Simulation summary

Hg<sub>2</sub>Be<sub>4</sub>S<sub>3</sub>Se<sub>3</sub> in P3m1, no. 156
functional: r²SCAN
frequency of the lowest Γ-point optical mode (negative values denote imaginary frequencies): 24.08 cm⁻¹

CuPd<sub>2</sub>In<sub>3</sub> in P4/mmm, no. 123
functional: GGA-PBEsol
frequency of the lowest Γ-point optical mode (negative values denote imaginary frequencies): 57.28 cm⁻¹

MgCu<sub>2</sub>In<sub>2</sub>S<sub>5</sub> in Cm, no. 8, (010) plane strained biaxially by +1.5%
functional: r²SCAN
frequency of the lowest Γ-point optical mode (negative values denote imaginary frequencies): 48.82 cm⁻¹

LiClF<sub>6</sub> in R-3, no. 148
functional: PET-MAD-S 1.6 (machine-learned potential)
remark: doubtful: it relaxed to a cell whose proportions differ from the given one's by over 8%
frequency of the lowest Γ-point optical mode (negative values denote imaginary frequencies): -114.0 cm⁻¹

Mn2CoSn in F-43m, +2.4% uniaxial strain along [111]
functional: HSE
frequency of the lowest Γ-point optical mode (negative values denote imaginary frequencies): 107.1 cm⁻¹

RuCo<sub>2</sub>Ag in P3m1, no. 156, at a pressure of 3 GPa
functional: GGA-PBEsol
frequency of the lowest Γ-point optical mode (negative values denote imaginary frequencies): 71.05 cm⁻¹

KLi<sub>2</sub>SbS<sub>4</sub> in I-42m, no. 121
functional: SevenNet-0 (machine-learned potential)
frequency of the lowest Γ-point optical mode (negative values denote imaginary frequencies): 73.63 cm⁻¹

Sn<sub>3</sub>Pb<sub>2</sub>Si<sub>3</sub> in P3m1, no. 156, (10-10) plane strained biaxially by +1%
functional: PET-MAD-S 1.6+D3(BJ) (machine-learned potential)
frequency of the lowest Γ-point optical mode (negative values denote imaginary frequencies): 31.47 cm⁻¹

Mo<sub>2</sub>P<sub>3</sub> in P-6m2, no. 187
functional: r²SCAN
frequency of the lowest Γ-point optical mode (negative values denote imaginary frequencies): 146.3 cm⁻¹

HfZr2Rh6Ga3 in Immm
functional: GGA-PBEsol
frequency of the lowest Γ-point optical mode (negative values denote imaginary frequencies): 100.4 cm⁻¹

Ti<sub>3</sub>S<sub>5</sub>Se in Cm, no. 8, in the Hf<sub>3</sub>S<sub>5</sub>Se lattice
functional: r²SCAN+D3(BJ)
frequency of the lowest Γ-point optical mode (negative values denote imaginary frequencies): -76.67 cm⁻¹

Ge<sub>5</sub>SSe<sub>2</sub>Te<sub>2</sub> in R3m, no. 160
functional: PET-OMAD-S (machine-learned potential)
frequency of the lowest Γ-point optical mode (negative values denote imaginary frequencies): 41.96 cm⁻¹
isotropic average of the lattice thermal conductivity tensor at 300 K: 1.087 W/m-K
in-plane (⊥ c) lattice thermal conductivity at 300 K: 1.167 W/m-K
c-axis lattice thermal conductivity at 300 K: 0.927 W/m-K
mean κ<sub>lat</sub> of the monoisotopic crystal at T = 300 K: 1.091 W/m-K

SnPbHgO<sub>2</sub>Cl<sub>2</sub> in Cm, no. 8
functional: r²SCAN
frequency of the lowest Γ-point optical mode (negative values denote imaginary frequencies): 40.96 cm⁻¹
ε<sub>∞</sub> (isotropic average): 4.914
static refractive index n(0) averaged over directions: 2.217

CdZn<sub>5</sub>S<sub>5</sub>Se in P3m1, no. 156
functional: GGA-PBEsol
frequency of the lowest Γ-point optical mode (negative values denote imaginary frequencies): 33.67 cm⁻¹

WZnAl2 in I-4m2, +2% biaxial strain in the (001) plane
functional: HSE
frequency of the lowest Γ-point optical mode (negative values denote imaginary frequencies): 141.2 cm⁻¹

MgHfO<sub>3</sub> in C2/m, no. 12
functional: r²SCAN
frequency of the lowest Γ-point optical mode (negative values denote imaginary frequencies): 63.63 cm⁻¹
ε<sub>∞</sub> (isotropic average): 3.602
static refractive index n(0) averaged over directions: 1.898